Within rev-vdW-DF2, the band of the antisymmetric C-H stretch of CH3 bonded to N (one mode per cell) at the reacting site after the step SiMe3(NMe2) → SiMe3* + NMe2* on adsorbate-free α-Al2O3(0001) (simulation cell of 1.4 nm²) (remark: not checked against measurements; the product may have lower forms) is found to have an IR intensity per cell with the field normal to the surface of 4.6 km/mol.
Within HSE06, an O vacancy with 2 N in place of 2 O beside it near the interface of amorphous HfO2 on amorphous In2O3 (1.3 Å into the amorphous In2O3 from interface 1) (remark: one site in one model; this method missed its lab check) is found to have an isotropic N-14 hyperfine coupling constant of the atom with the largest spin density, charge state +1 of 21.2 MHz.